DFT-HSE06 run on zinc-blende InP (F-43m), Au on In's site, charge +1, spin 3/2, about Td symmetry, nucleus: Au with 4 P at 2.45 to 2.46 Å, part of the defect and with the most spin (remark: transition-metal guests' couplings missed their lab check; the ground state is unsure; the orbital term is left out, and may be large) finished: isotropic ¹⁹⁷Au hyperfine coupling a = -62.8 MHz, axial ¹⁹⁷Au hyperfine coupling b (A∥ = a + 2b) = 0.00 MHz
r2SCAN on HSE06 geometries run on wurtzite AlN, Au on the Al site (AuAl), charge -1, spin 1/2, about C3v symmetry, nucleus: Au with 4 N at 2.15 to 2.20 Å, part of the defect and with the most spin (remark: transition-metal guests' couplings missed their lab check; the orbital term is left out, and may be large) finished: isotropic ¹⁹⁷Au hyperfine coupling a = -84.4 MHz, axial ¹⁹⁷Au hyperfine coupling b (A∥ = a + 2b) = 24.3 MHz